According to r2SCAN, HfNb5Pd2 [Immm] has a mass per unit volume of 10.13 g/cm^3, a mean nearest-neighbour (NN) spacing of 2.771 Å, a unit cell dimension a of 3.530 Å, a b-axis length of 4.411 Å, a lattice parameter c of 18.02 Å and a mean separation ⟨d⟩ between niobium and its 14 closest neighbors of 3.042 Å. At the r2SCAN level, Pt4SiP [R-3m] shows a mass per unit volume of 15.00 g/cm^3, a mean nearest-neighbour (NN) spacing of 2.467 Å, a unit cell dimension a of 4.033 Å, a lattice parameter c of 19.79 Å and a d_avg (Pt site to first-shell neighbours) of 2.633 Å. At the HSE06+D3 level, tin(IV) hydride (SnH4) [I-43m] shows a mass per unit volume of 2.304 g/cm^3, a mean nearest-neighbour (NN) spacing of 1.704 Å, a unit cell dimension a of 5.614 Å and an average distance from the Sn site to its 4 nearest neighbors of 1.704 Å. At the PBEsol level, Ba3S2Se [P-3m1] shows a mass per unit volume of 4.682 g/cm^3, a mean nearest-neighbour (NN) spacing of 3.189 Å, a unit cell dimension a of 4.526 Å, a lattice parameter c of 11.10 Å and an average distance from the Ba site to its 6 nearest neighbors of 3.202 Å. At the r2SCAN level, Y6Al2N [Fm-3m] shows a mass per unit volume of 4.511 g/cm^3, a mean nearest-neighbour (NN) spacing of 2.583 Å, a unit cell dimension a of 9.603 Å and an average distance from the N site to its 6 nearest neighbors of 2.351 Å. At the r2SCAN level, Y4AgZn [P4/mmm] shows a mass per unit volume of 5.421 g/cm^3, a mean nearest-neighbour (NN) spacing of 3.096 Å, a unit cell dimension a of 3.577 Å, a lattice parameter c of 12.66 Å and an average distance from the Zn site to its 12 nearest neighbors of 3.235 Å. According to r2SCAN, TiTaCu2 [P2/m] has a mass per unit volume of 10.06 g/cm^3, a mean nearest-neighbour (NN) spacing of 2.689 Å, a unit cell dimension a of 4.602 Å, a b-axis length of 2.784 Å, a lattice parameter c of 4.768 Å and a β (conventional cell) of 106.0 degrees. At the r2SCAN level, ordered Hf1.25Zr0.75S [Cm] shows a mass per unit volume of 9.101 g/cm^3, a mean nearest-neighbour (NN) spacing of 2.589 Å, a unit cell dimension a of 12.00 Å, a b-axis length of 6.924 Å, a lattice parameter c of 5.685 Å and a β (conventional cell) of 90.04 degrees. At the r2SCAN level, TaMo2 [Fd-3m] shows a mass per unit volume of 12.19 g/cm^3, a mean nearest-neighbour (NN) spacing of 2.769 Å, a unit cell dimension a of 7.407 Å and an average distance from the Mo site to its 6 nearest neighbors of 2.619 Å. According to r2SCAN, YLuH4 [P4/nmm] (2 + 2 superlattice) has a mass per unit volume of 6.718 g/cm^3, a mean nearest-neighbour (NN) spacing of 2.196 Å, a unit cell dimension a of 3.598 Å, a lattice parameter c of 10.23 Å, a mean separation ⟨d⟩ between lutetium and its 8 closest neighbors of 2.179 Å and a mean separation ⟨d⟩ between yttrium and its 8 closest neighbors of 2.236 Å. According to r2SCAN, CaAl2Ge2O8 [P-3] has a mass per unit volume of 3.431 g/cm^3, a mean nearest-neighbour (NN) spacing of 1.783 Å, a unit cell dimension a of 5.233 Å, a lattice parameter c of 7.495 Å and a mean separation ⟨d⟩ between germanium and its 4 closest neighbors of 1.747 Å. According to r2SCAN, Y3ScS4 [Pm-3m] has a mass per unit volume of 4.482 g/cm^3, a mean nearest-neighbour (NN) spacing of 2.731 Å, a unit cell dimension a of 5.462 Å, a mean separation ⟨d⟩ between scandium and its 6 closest neighbors of 2.731 Å and a mean separation ⟨d⟩ between yttrium and its 6 closest neighbors of 2.731 Å.